Computed values

r²SCAN with spin–orbit coupling run on L10 CdPd (remark: not checked against measurements) finished: (ρ₀λ)_a, constant mean free path = 14.8 ×10⁻¹⁶ Ω m², ρλ along the c axis at constant λ = 8.54 ×10⁻¹⁶ Ω m², (ρ₀λ)_avg, average over transport directions, constant mean free path = 11.9 ×10⁻¹⁶ Ω m²
HSE06 run on Au3Zr (Pmmn), a < b setting (remark: not checked against measurements) finished: (ρ₀λ)_a, constant mean free path = 17.8 ×10⁻¹⁶ Ω m², product of bulk resistivity and electron mean free path for current along b, with constant mean free path = 9.50 ×10⁻¹⁶ Ω m², ρλ along the c axis at constant λ = 20.6 ×10⁻¹⁶ Ω m², (ρ₀λ)_avg, average over transport directions, constant mean free path = 14.3 ×10⁻¹⁶ Ω m²
LAK run on CuGe4Hf2 (Cmcm), r²SCAN meta-GGA geometry, axes labelled b, a, c from longest to shortest finished: (ρ₀λ)_a, constant mean free path = 16.7 ×10⁻¹⁶ Ω m², product of bulk resistivity and electron mean free path for current along b, with constant mean free path = 46.4 ×10⁻¹⁶ Ω m², ρλ along the c axis at constant λ = 19.6 ×10⁻¹⁶ Ω m², ρ_0λ from the directionally averaged conductivity in the constant-mean-free-path approximation = 22.6 ×10⁻¹⁶ Ω m²
PBEsol run on PdY (Cmcm) (remark: not checked against measurements) finished: (ρ₀λ)_a, constant mean free path = 11.9 ×10⁻¹⁶ Ω m², product of bulk resistivity and electron mean free path for current along b, with constant mean free path = 21.5 ×10⁻¹⁶ Ω m², ρλ along the c axis at constant λ = 8.67 ×10⁻¹⁶ Ω m², (ρ₀λ)_avg, average over transport directions, constant mean free path = 12.2 ×10⁻¹⁶ Ω m²
r2SCAN run on skutterudite Ru4Sb12Sr, crystal structure from r2SCAN finished: product of bulk resistivity and electron mean free path, ρ₀λ, for constant mean free path = 53.4 ×10⁻¹⁶ Ω m²
PBEsol run on AuBaSn3 (I4mm), crystal structure from r2SCAN finished: (ρ₀λ)_a, constant mean free path = 17.7 ×10⁻¹⁶ Ω m², ρλ along the c axis at constant λ = 77.8 ×10⁻¹⁶ Ω m², ρ_0λ from the directionally averaged conductivity in the constant-mean-free-path approximation = 23.8 ×10⁻¹⁶ Ω m²
RPBE run on FeSi-type AlPd (remark: not checked against measurements) finished: product of bulk resistivity and electron mean free path, ρ₀λ, for constant mean free path = 17.8 ×10⁻¹⁶ Ω m²
HSE06 run on AlPb3Zr5 (P63/mcm), crystal structure from r2SCAN finished: (ρ₀λ)_a, constant mean free path = 39.0 ×10⁻¹⁶ Ω m², ρλ along the c axis at constant λ = 13.3 ×10⁻¹⁶ Ω m², ρ_0λ from the directionally averaged conductivity in the constant-mean-free-path approximation = 23.7 ×10⁻¹⁶ Ω m²
r2SCAN run on BrMo3S3 (R-3), crystal structure from r2SCAN finished: (ρ₀λ)_a, constant mean free path = 36.3 ×10⁻¹⁶ Ω m², ρλ along the c axis at constant λ = 39.3 ×10⁻¹⁶ Ω m², ρ_0λ from the directionally averaged conductivity in the constant-mean-free-path approximation = 37.2 ×10⁻¹⁶ Ω m²
r2SCAN run on Be3Nb (R-3m), crystal structure from r2SCAN finished: (ρ₀λ)_a, constant mean free path = 17.3 ×10⁻¹⁶ Ω m², ρλ along the c axis at constant λ = 23.8 ×10⁻¹⁶ Ω m², ρ_0λ from the directionally averaged conductivity in the constant-mean-free-path approximation = 19.0 ×10⁻¹⁶ Ω m²
r2SCAN run on rutile O2Pt, crystal structure from r2SCAN (remark: it has a gap, or nearly one, in some functional, so may be no metal; the lattice has imaginary phonons at 295 K in one or more functionals) finished: (ρ₀λ)_a, constant mean free path = 35.6 ×10⁻¹⁶ Ω m², ρλ along the c axis at constant λ = 36.6 ×10⁻¹⁶ Ω m², ρ_0λ from the directionally averaged conductivity in the constant-mean-free-path approximation = 35.9 ×10⁻¹⁶ Ω m²
r2SCAN run on CaCu4In (F-43m) (remark: not checked against measurements) finished: product of bulk resistivity and electron mean free path, ρ₀λ, for constant mean free path = 11.8 ×10⁻¹⁶ Ω m²